* hexagonal F3Y [P63/m, no. 176], oxygen replacing fluorine (O_F): HSE (2+/+) thermodynamic transition level above the valence band edge 1.38 eV, (2+/+) thermodynamic transition level below the conduction band edge 9.05 eV, (+/0) thermodynamic transition level above the valence band edge 1.92 eV, (+/0) thermodynamic transition level below the conduction band edge 8.51 eV, (0/-) thermodynamic transition level above the valence band edge 4.23 eV, (0/-) thermodynamic transition level below the conduction band edge 6.20 eV
* IrSbS [Pbca], interstitial H: r2SCAN with HSE06 band edges (+/-) thermodynamic transition level above the valence band edge 1.68 eV, (+/-) thermodynamic transition level below the conduction band edge 0.41 eV